crystal	system	functional	remark	computed mean energy of the Sn p level in the gap (above the valence band edge) [eV]	computed bottom of the Sn p level in the gap (above the valence band edge) [eV]	computed top of the Sn p level in the gap (above the valence band edge) [eV]	filling of the Sn p level in the gap [%]	share on Sn of the Sn p level in the gap [%]
3C-SiC (F-43m) with Sn on 1.56% of the C sites (7.6×10²⁰ cm⁻³)	periodic array of neutral dopants, at the undoped r2SCAN lattice, no spin-orbit coupling	LAK on r²SCAN geometries	not checked against measurements	0.96	0.57	1.23	100	34
4H polytype of SiC (P6₃mc) in which tin occupies 0.781% of the carbon sites (3.8×10²⁰ dopants per cm³)	uncharged dopants in a regular array, each on a hexagonal site next to 4 silicon atoms, r2SCAN lattice as before doping, 3m symmetry at the dopant, SOC ignored	r²SCAN	not checked against measurements; another form is close in energy, and other methods may prefer it	0.71	0.51	1.03	100	32